Task: estimate the N12 result for a neutral yttrium-on-gold antisite (Y_Au) in Au2RhY in I4/mmm, No. 139 (simulation box of 36 atoms).
Answer: mean density of states in a window of roughly ±0.4 eV centred on E_F 0.366 states/eV per atom

Q: What does r2SCAN+D3(BJ) give for Se substituting for Te (site 3 of 3) in SnPt3S5Te3 in P1 (1 in 6)?
A: The mean density of states in a window of roughly ±0.4 eV centred on E_F is 0.167 states/eV per atom.